DFT results

rev-vdW-DF2 predicts that the surface reaction HCHO* → HCO* + H* over η2-CuAl(001) (Al/Cu termination, b < c < a setting) has a r(C···H) of the scissile bond in the transition structure of 1.98 Å, a magnitude of the imaginary frequency at the transition state in the rigid-slab approximation of 380 cm-1, a q_ads(TS), net Bader charge of -1.66 e and a ΔZPE‡ (forward) of -0.15 eV.
HISS gives indium interstitial near the heterointerface of an amorphous Al₂O₃ film on amorphous InGaZn₄O₇ (4.5 Å into the amorphous Al2O3 from interface 2, bonded to 6 O at charge +3, bonded to 1 Al + 1 O at charge +1, Fermi level at the VBM of amorphous InGaZn4O7, against tetragonal In) (remark: one site in one model; a hybrid's energy for a metal is a doubtful reference; not checked against measurements) a defect formation energy E_f for q = +3 of -8.21 eV, a defect formation energy E_f for q = +2 of -3.91 eV and a defect formation energy E_f for q = +1 of -0.73 eV.
r2SCAN+rVV10 gives a Mo atom (bonded to 4 N, and to 2 O of the surface) of intact adsorbed Mo(NtBu)2(NMe2)2 on hydroxylated (1̄11) face of monoclinic-phase HfO₂ bearing 2.3 terminal and 2.3 bridging OH groups per square nanometer (θ = 0.57 nm⁻²) a shortest Mo–N bond length of 1.74 Å, a max. Mo-N bond distance of 2.17 Å, an adsorbate–surface Mo–O bond length of 2.43 Å and a z − z(top heavy atom of the adsorbate-free surface) of 1.2 Å.
r2SCAN gives an O atom (bonded to 3 In; 3.23 Å from the defect) at an O vacancy holding one H (charge -1; as H on metal; the missing O was bonded to 4 In; nearest metals In at 1.7 Å, In at 1.9 Å, In at 2.6 Å, In at 2.6 Å and In at 4.0 Å) in amorphous In-Ga-Zn oxide (In:Ga:Zn = 10:1:1) (remark: such values missed their lab check; a learned potential made the glass; it may ionize in a larger cell; metals trap two of the electrons, and in HSE06 such forms are almost never as stable as charge +1) a C_Q(¹⁷O) of 5.47 MHz and a quadrupolar asymmetry parameter ηQ of 0.36.
r2SCAN gives a complex of a Ga-on-Zr substitution and a Cl-on-O substitution in m-ZrO₂ (charge state 0, at the O site coordinated by 3 Zr at 2.05–2.16 Å) an average Bader charge of 2 O atoms 2.1 Å from the defect center of -1.30 e, a Bader charge on a single O atom at 2.3 Å from the defect centre of -1.35 e, a Bader charge on a single O atom at 2.5 Å from the defect centre of -1.34 e, a Bader charge on a single O atom at 2.7 Å from the defect centre of -1.30 e, a Bader charge on a single O atom at 3.0 Å from the defect centre of -1.35 e and an average Bader charge of 2 Zr atoms 3.2 Å from the defect center of 2.65 e.
PBEsol on r2SCAN geometries predicts that an additional indium atom in the amorphous Cu₅₀Zr₅₀ matrix (initially placed in the largest voids and relaxed, averaged over sites) (remark: not checked against measurements; a learned potential made the glass) has a solution energy referenced to bulk In of 0.21 eV.
r2SCAN+rVV10 gives the band of the Hf-Cl stretch of Cl bonded to Hf (mixed with the Cu-O stretch of O bonded to three Cu and Hf; one mode per cell) at the reacting site after the step HfCl4 → HfCl3* + Cl* on bare Cu₂O(111) surface with no adsorbates (1.2 nm² per periodic cell) (remark: such values missed their lab check in r2SCAN+rVV10; another termination may be more stable; the product may have lower forms; less sure, as it couples to atoms that were held) a harmonic vibrational frequency of 373 cm-1.
HISS predicts that a complex of a Ga vacancy and a Cd-on-Ga substitution in wurtzite GaN (spin-polarized, total moment 2 μB at charge state 0 and 3 μB at charge state -1, not the lowest-energy structure but a metastable one at charge state 0) (remark: the same atoms are lower as another defect; may be a broken-symmetry spin state; the spin is unsure; the carrier changes its orbital on the way; from an extrapolated curve; such barriers missed their lab check, and real ones can be far lower) has a height of the crossing point above the initial-state minimum in the configuration coordinate diagram, hole capture at q = -1 of 0.28 eV.
RPBE//rev-vdW-DF2 predicts that an adlayer of CHC on Al-terminated D023-ZrAl3(110) (1.47 nm² cell) (remark: not checked against measurements; the surface itself rearranges; lies above a mixture of thinner and denser layers in rev-vdW-DF2) has an adsorbate formation energy averaged over the layer, 10.9 nm⁻², with chemical potentials set by CH₄(g) and H₂(g) of 4.08 eV.
r2SCAN+rVV10 gives polar orthorhombic (Pca21) Hf₀.₅Zr₀.₅O₂ with Ba on 3.12% of the cation sites and compensating vacancies on 1.56% of the O sites (film orientation (001), biaxial strain -1%, one Zr₁₆Hf₁₅BaO₆₃ SQS, switching path: uniform, polar ↔ spacer layer swap) (remark: this method missed its lab check; real films switch at far lower fields) an Ec (intrinsic, max. path slope, forward) of 13.2 MV/cm and a homogeneous-switching coercive field from the path's steepest slope, backward of 10.8 MV/cm.
rev-vdW-DF2 predicts that CH₃N(CH₂)CHCH on the Co/Si-terminated (110) surface of CoSi₂ has a shortest C–Si bond length between adsorbate and surface of 1.88 Å, a shortest C–Co bond length between adsorbate and surface of 2.03 Å, a shortest N–Si bond length between adsorbate and surface of 1.93 Å, a r(C–C) within the adsorbate of 1.44 Å and a maximum C-N bond length within the adsorbate of 1.51 Å.
DD-r2SCAN gives a complex of a Cd-on-Ga substitution and a Cd-on-Ga substitution in zincblende GaP [F4̄3m] (lowest-energy structure taken separately for each charge) (remark: the pair may not be bound; not checked against measurements) a lowest of the three principal elastic dipole components, charge -2, Fermi level pinned to the VBM (positive = lattice dilation) of 9.8 eV, an intermediate principal component of the defect elastic dipole in charge state -2, Fermi energy at the valence-band maximum, positive for a defect that expands the host of 10.6 eV and a largest principal value of the elastic dipole tensor in charge state -2 with the Fermi level at the VBM (positive for lattice expansion) of 11.2 eV.
LAK on r2SCAN geometries predicts that an O atom (neighbours Ga at 1.90 Å (which has 4 O), Zn at 2.03 Å (4 O), In at 2.08 Å (4 O), In at 2.41 Å (5 O); 2.58 Å from the defect) at an O vacancy (charge +2; the missing O was bonded to 4 In; nearest metals In at 2.0 Å, In at 2.3 Å, In at 2.3 Å, In at 2.4 Å and Ga at 3.8 Å) in amorphous indium gallium zinc oxide with an atomic ratio of In:Ga:Zn = 2:3:1 (remark: such values missed their lab check; a learned potential made the glass; includes a lasting rearrangement of the glass) has a C_Q(¹⁷O) of -3.43 MHz and a quadrupolar asymmetry parameter ηQ of 0.59.
r2SCAN+rVV10 predicts that the band of the bend of OH bonded to In and Zn (the higher in wavenumber of 2 such; one mode per cell) at the reacting site before the step O-H* + AlMe3 → O-AlMe2* + CH4 on amorphous InGaZnO4 with 6.9 OH per nm² (1.2 nm² cell) (remark: such values missed their lab check in r2SCAN+rVV10; one small patch, and a learned potential made the glass) has a harmonic vibrational frequency of 862 cm-1 and an ω_harm (D in place of H) of 641 cm-1.
RPBE//rev-vdW-DF2 gives adsorbed CH₂CHCH₂ on the Si-terminated (111) surface of NiSi₂ at a preadsorbed Si coverage of 7.8 atoms nm⁻² (slab cell with a surface area of 1.15 nm²) (remark: the same calculation in rev-vdW-DF2 missed its lab check on clean surfaces; the surface itself rearranges) a ΔE_form (ref. CH₄(g) and H₂(g)) of 2.94 eV and a shift in adsorption energy vs. the clean surface (positive if weaker) of -0.23 eV.
HSE06 predicts that N on B's site in BN [F-43m] (charge +1, spin 1/2, about C3v symmetry, nucleus: N with 3 N at 1.46 Å, part of the defect, 2.03 Å from the atom with the most spin) has a net p-electron spin within the atom's projector augmented-wave sphere of 0.231 electrons.
ωB97M-V//ωB97X-D3(BJ) predicts that the gas-phase proton-transfer reaction Ta(CH₃)₃(OH)Cl + H₂O → Ta(CH₃)₃(OH)₂ + HCl has a quantum tunnelling correction factor at 100 °C from the Eckart model for the highest transition state of 1.3, a quantum tunnelling correction factor at 200 °C from the Eckart model for the highest transition state of 1.2, a quantum tunnelling correction factor at 300 °C from the Eckart model for the highest transition state of 1.1 and a quantum tunnelling correction factor at 400 °C from the Eckart model for the highest transition state of 1.1.
r2SCAN predicts that P on In's site near the interface of Al2O3 on In-terminated InP(001) (0.4 Å into the InP from interface 1, the upper cation-terminated (001) face of InP against Al2O3, at a site bonded to 3 O + 2 P, Fermi level at the VBM of InP, against black P and tetragonal In) (remark: one site in one model; not checked against measurements) has a defect formation energy E_f for q = +1 of 1.78 eV, a defect formation energy E_f for q = -1 of 3.71 eV and a defect formation energy E_f for q = -2 of 4.96 eV.
LAK on r2SCAN geometries gives an H atom (neighbours In at 1.92 Å (which has 5 O), In at 2.14 Å (6 O); nearest O at 2.52 and 2.58 Å) at an O vacancy holding one H (charge +1; as H on metal; the missing O was bonded to 3 In and 1 Ga; nearest metals In at 2.1 Å, Ga at 2.2 Å, In at 2.2 Å, In at 2.5 Å and In at 3.4 Å) in amorphous ternary oxide containing indium and gallium in a mole ratio of 3 to 1 (remark: such values missed their lab check, which had only other elements; a learned potential made the glass) a ²H quadrupolar coupling constant (C_Q) of 0.031 MHz and a quadrupolar asymmetry parameter ηQ of 0.60.
PBEsol ΔSCF on HSE06 geometries predicts that a Zr atom (bonded to 7 O at 2.00 to 2.57 Å; 4.2 Å from the defect's centre; 2.9 Å into the amorphous ZrO2 from the interface) at interstitial H (charge -1; 3.1 Å into the amorphous ZrO2 from the interface) in a stack of bilayer of a-ZrO₂ on top of a-SiO₂ (remark: atoms' shifts narrowly missed their lab check; one small model of the interface) has an EB − ⟨EB⟩ for Zr 3d (average taken inside the amorphous ZrO₂ without the defect) of -0.29 eV, an initial-state Zr 3d CLS vs. the mean line of the defect-free a-ZrO₂ interior of -0.34 eV and a Zr 3d binding energy shift arising from final-state effects, relative to the average line inside the amorphous ZrO₂ in the absence of the defect of 0.05 eV.
HSE06 on r2SCAN geometries predicts that an O atom (bonded to 2 In and 1 Ga; 2.63 Å from the defect) at an O vacancy (charge +2; the missing O was bonded to 1 In and 2 Ga; nearest metals Ga at 1.8 Å, In at 2.1 Å, Ga at 2.6 Å, Ga at 3.2 Å and In at 3.3 Å) in amorphous ternary oxide containing indium and gallium in a mole ratio of 1 to 2 (remark: such values missed their lab check; a learned potential made the glass; includes a lasting rearrangement of the glass) has a C_Q(¹⁷O) of 4.81 MHz.
HSE06 (partly with r2SCAN force constants) + T-matrix and Boltzmann transport gives a P-on-Si substitution in beta-Si₃N₄ (1×10²⁰ cm⁻³ defects in the -3 charge state, P displaced on relaxation into an interstitial–vacancy-like pair, without phonon–carrier scattering) (remark: the same calculation in r2SCAN missed its lab check on dopants that give free carriers; the defect's scattering is probably a little low; may not be converged in the phonon mesh; this method makes the pure crystal's conductivity far too high) a κL (⊥ c, 300 K) of 69.2 W m⁻¹ K⁻¹ and a c-axis lattice thermal conductivity κL at 300 K of 110 W m⁻¹ K⁻¹.
r2SCAN+rVV10//rev-vdW-DF2 predicts that the reaction Rh(cod)(Cp)* → Rh(cyclo[CCHCHCHCH])(cod)* + H* on Rh(211) precovered with 7.9 NH per nm² (1.78 nm² cell, cod: 1,5-cyclooctadiene) (remark: the same calculation in rev-vdW-DF2 missed its lab check on clean surfaces' barriers; the slab's lower magnetic state isn't used) has an ETS − EIS, with the adsorbed reactant as initial state of 0.93 eV and a transition-state level on the energy profile, with the gas-phase reactant as zero of -0.35 eV.
r2SCAN predicts that one impact of a neutral 35 eV Ar atom on reconstructed F-terminated a-Al₂O₃ surface (impact along the surface normal, aimed at 0.1 Å from the centre of the broadest gap between the top-lying atoms, b = 0.39 Å relative to Al 1.4 Å below the top and b = 1.55 Å relative to O 0.9 Å below the top, slab at 0 K, at the peak of the force on the projectile) (remark: not checked against measurements; one trajectory, not a mean; a learned potential made the glass) has a potential energy referenced to the undisturbed surface and a distant projectile of 18.55 eV.